| compound | functional | remark | log10(kf/s⁻¹) at 200 °C | log10(kf/s⁻¹) at 300 °C | log10(kf/s⁻¹) at 400 °C | log10 of the reverse rate constant in s⁻¹ at 300 °C |
|---|---|---|---|---|---|---|
| the reaction Mo(NH2)F2* → Mo(HF)(NH)F* on Mo/N-terminated β-Mo2N(001) | harmonic transition-state theory on optB88-vdW//rev-vdW-DF2 | the same calculation in rev-vdW-DF2 missed its lab check on barriers | -1.8 | 0.9 | 2.8 | 11.1 |